Calculated properties

Pt3PdCo8Ni4 in P3m1
functional: DFT (r2SCAN)
remark: doubtful: it includes the strain energy of another functional's geometry
ΔEf: 0.02 eV/atom

Zn4AuPd3 in P4/mmm
functional: DFT (PBEsol)
ΔEf: -0.48 eV/atom